Computed values

RhNi3Se8 (space group P-3m1)
functional: PBEsol
remark: doubtful: it includes the strain energy of another functional's geometry
enthalpy of formation: -0.31 eV atom⁻¹

TiMnSb (space group Pnma)
functional: PBEsol
lowest optical phonon frequency at Γ (imaginary shown as negative): 52.84 cm-1

SrPtPdO6(11-20) surface (space group #149), d_slab = 7.8 Å
functional: r2SCAN+rVV10
vacuum work function: 6.48 eV

BaSe2S (space group #113)
functional: PBEsol
remark: doubtful
average electronic part of the relative permittivity: 7.997
direction-averaged n(0): 2.828